Simulation summary

Compound	Space group	System	Method	Remark	Surface energy per unit area [J m-2]
fluorite-type TiH2	-	(110)-oriented surface, 4.7 Å film	PET-MAD-S 1.6 (machine-learned potential)	-	1.68
LuOF	R-3m, no. 166	(0001)-oriented surface, 6.2 Å film	r²SCAN	-	1.18
rock-salt LiCl	Fm-3m, no. 225	(110)-oriented surface, 3.6 Å film	GGA-PBE	doubtful: it includes the strain energy of another functional's geometry	0.21
Cd2SSe	P3m1	(11-20) surface, 8.4 Å film	Stillinger-Weber (force field)	-	0.84